We ran MACE-MPA-0 (machine-learned potential) on LuPb2TaO6 in R3 and found that its elastic constant C44 is 38.06 GPa, its Poisson's ratio (Hill average) is 0.353, its longitudinal speed of sound in a polycrystal is 4.143 km/s, its transverse speed of sound in a polycrystal is 1.974 km/s and its elastic Debye temperature is 264.7 K.